Task: estimate the PBE0 result for PbSiO₄ [I4̄, No. 82].
Answer: calculated min. direct gap 4.810 eV

Q: What does PBEsol give for GeSnSSe [Cm, No. 8]?
A: The mass per unit volume is 5.484 g cm⁻³, the average nearest-neighbor distance is 2.554 Å, the a is 13.80 Å, the b-axis lattice constant is 3.961 Å, the lattice parameter c is 8.344 Å and the lattice angle β of the conventional cell is 126.6 degrees.

Q: What does optB88-vdW give for Mo₃SnS₇Te [P3m1, No. 156]?
A: The density of states within about 0.4 eV of the Fermi energy is 0.097 states/eV per atom.

Q: What does PET-OMat-S (machine-learned potential) give for AuNi₇ [Fm3̄m, No. 225]?
A: The B_0 is 191 GPa.

Task: estimate the PBEsol result for Hf₅Cd [P4/mmm, No. 123] (remark: without LO-TO splitting).
Answer: top zone-centre optical mode 144 cm⁻¹

Q: What does PET-OMat-S (machine-learned potential) give for Zr₃NbPd₄Ga₄ [Cm, No. 8]?
A: The transverse wave speed c_T in a polycrystalline solid is 2.045 km/s and the Debye temperature derived from elastic moduli is 267.1 K.

Q: What does r2SCAN+D3(BJ)-ATM give for SrGeP₂O₈ [C2/m, No. 12]?
A: The mean electronic dielectric constant ε_∞ is 2.803 and the mean long-wavelength refractive index is 1.674.

Task: estimate the HSE06 result for Li₃SO₄F [P4̄3m, No. 215].
Answer: average volume per atom 10 Å³ per atom

Q: What does r2SCAN give for Nb₆Cr [C2/m, No. 12] (under uniaxial strain of +1% in the [100] direction, other dimensions fixed)?
A: The density of states within about 0.2 eV of the Fermi energy is 1.227 states/eV per atom, the energy relative to the unstrained structure is 1.299 meV atom⁻¹ and the uniaxial stress (+ tensile, − compressive) is 2.271 GPa.

Task: estimate the PET-OMat-S (machine-learned potential) result for Ag₄CaAs₂ [R3̄m, No. 166].
Answer: B_0 64 GPa

Q: What does r2SCAN give for Ti₃Mn₂Fe [P4/mmm, No. 123] ((001) biaxial strain, ε = -1.5%) (remark: doubtful)?
A: The average volume per atom is 13 Å³ per atom.

Q: What does PBEsol give for ZrTiGe [I4/mmm, No. 139]?
A: The B_0 is 137 GPa.